Computed values

With PET-OMAD-S (machine-learned potential), we obtain for Hf₃C₂ [R3m] a heat of formation of -0.82 eV per atom.
With SCAN+rVV10, we obtain for VWRh₆ [P4/mmm] (remark: doubtful: it includes the strain energy of another functional's geometry) a heat of formation of -0.36 eV per atom.